First-principles data

Calculations on the reaction H2O(g) → O(surface) + H2(g) on initially unpassivated GaAs(110) with oxygen adsorbed to an areal density of 2.2 atoms/nm² (1.35 nm² cell) with (RPA+rSE)@PBEsol//r²SCAN+rVV10 (remark: r2SCAN+rVV10 missed its lab check on metals; a rebuilt layer, which a real surface needn't reach) yield an average reaction energy from zero to this coverage of -0.37 eV. With rev-vdW-DF2//r²SCAN+rVV10, we obtain for the reaction HCl(g) → Cl(surface) + 1/2 H2(g) on Cl/diamond(100), coverage 11.9 Cl nm⁻², adsorbed on the clean 2×1 reconstruction with symmetric dimers (1.01 nm² cell) (remark: r2SCAN+rVV10 missed its lab check on metals; r2SCAN+rVV10's magnetism here may be an artefact) an average reaction energy from zero to this coverage of -0.42 eV. Calculations on the reaction 1/2 Cl2(g) → Cl(surface) on Cl-covered Ru(10$\bar{1}$0) at a coverage of 1.1 Cl atoms/nm², starting from the clean surface (0.92 nm² cell) with r²SCAN+rVV10 (remark: this method missed its lab check; its electronic state is in doubt; r2SCAN+rVV10's magnetism here may be an artefact) yield an average reaction energy from zero to this coverage of -2.81 eV. Calculations on the reaction HF(g) → HF(surface, split or whole) on fluorinated anatase TiO2(101), with 5.2 terminal F and 5.2 bridging F per nm², after adsorbing 1.7 HF per nm² (1.16 nm² cell) with HSE06//r²SCAN+rVV10 (remark: not checked against measurements; a rebuilt layer, which a real surface needn't reach) yield an average reaction energy from zero to this coverage of -0.47 eV and a mean differential reaction energy over the coverage step from 0.9 per nm² to this coverage of -0.88 eV. Calculations on the reaction 1/2 H2(g) → H(surface) on H-covered Ag(111) at a coverage of 6.9 H atoms/nm², starting from the clean surface (0.86 nm² cell) with RPBE//r²SCAN+rVV10 (remark: r2SCAN+rVV10 missed its lab check) yield an average reaction energy from zero to this coverage of 0.32 eV and a mean differential reaction energy over the coverage step from 4.6 per nm² to this coverage of 0.31 eV. Calculations on the reaction 1/2 H2(g) → H(surface) on 4H-SiC(000$\bar{1}$) slab whose top C atoms each carry one H, after adsorbing 4.1 H per nm² (0.98 nm² cell) with rev-vdW-DF2//r²SCAN+rVV10 (remark: r2SCAN+rVV10 missed its lab check on metals; a rebuilt layer, which a real surface needn't reach; on the hexagonally stacked one of this polytype's two terraces) yield an average reaction energy from zero to this coverage of 0.36 eV and a mean differential reaction energy over the coverage step from 2.0 per nm² to this coverage of 0.37 eV.